When SnCrS2 (#166) (120° magnetic spiral) is calculated with PBEsol, the mean distance to the nearest neighbour is 2.446 Å.
When Ni2Pt3CoSi3 (#44) (uniaxial ε_[001] = +1.5%, ε⊥ = 0) is calculated with r2SCAN, the mean distance to the nearest neighbour is 2.356 Å, the shortest distance from Ni to its first shell of neighbours is 2.250 Å and the longest distance from Ni to its first shell of neighbours is 2.872 Å.
We ran r2SCAN on AgInBi (R3m) (on the lattice of AgInSb) and found that its mean distance to the nearest neighbour is 2.891 Å and its mean distance from the Bi site to its 12 nearest neighbours is 3.318 Å.
We ran r2SCAN on W5Nb3 (#229) (ε_biax = -3.6% in the (001) plane, all other strains zero) and found that its mean distance to the nearest neighbour is 2.714 Å, its shortest distance from W to its first shell of neighbours is 2.714 Å and its longest distance from W to its first shell of neighbours is 2.714 Å.
We ran r2SCAN on B7N5P2 (#160) (ε_biax = +1.5% in the (11-20) plane, all other strains zero) and found that its mean distance to the nearest neighbour is 1.624 Å, its shortest distance from N to its first shell of neighbours is 1.571 Å and its longest distance from N to its first shell of neighbours is 1.700 Å.
When CoFe2 (#164) (ε_biax = +2.4% in the (0001) plane, all other strains zero) is calculated with PBEsol, the mean distance to the nearest neighbour is 2.435 Å, the shortest distance from Co to its first shell of neighbours is 2.435 Å and the longest distance from Co to its first shell of neighbours is 2.470 Å.
We ran PBEsol on H4CoO2Br2 (#12) and found that its mean distance to the nearest neighbour is 1.383 Å.
When CuCl2 (#12) (cell parameters taken from CuBr2) is calculated with rev-vdW-DF2, the mean distance to the nearest neighbour is 2.321 Å and the mean distance from the Cl site to its 2 nearest neighbours is 2.321 Å.
When Cu3Pt (#25) is calculated with r2SCAN, the mean distance to the nearest neighbour is 2.562 Å, the lattice constant a is 2.761 Å, the lattice constant b is 4.220 Å, the lattice constant c is 4.345 Å and the mean distance from the Pt site to its 12 nearest neighbours is 2.623 Å.
When PtAgB (#164) (uniaxial ε_[11-20] = -3%, ε⊥ = 0) is calculated with r2SCAN, the mean distance to the nearest neighbour is 2.218 Å, the shortest distance from Pt to its first shell of neighbours is 2.154 Å and the longest distance from Pt to its first shell of neighbours is 2.194 Å.
When PtNi6Ge4 (#156) (+4.5% shear, axes [11-20] and [0001]) is calculated with r2SCAN, the mean distance to the nearest neighbour is 2.365 Å, the shortest distance from Ni to its first shell of neighbours is 2.269 Å and the longest distance from Ni to its first shell of neighbours is 3.200 Å.
We ran r2SCAN on Au7Ru (#225) (cell parameters taken from RuIr7) and found that its mean distance to the nearest neighbour is 2.718 Å and its mean distance from the Au site to its 12 nearest neighbours is 2.718 Å.